Crystal, Space group, Functional, "Computed smallest direct band-gap energy Eg,dir [eV]", Bandgap calculated with spin–orbit coupling (SOC) [eV]
BaCu2O2, I41/amd, hybrid DFT (HSE06), 2.58, 2.55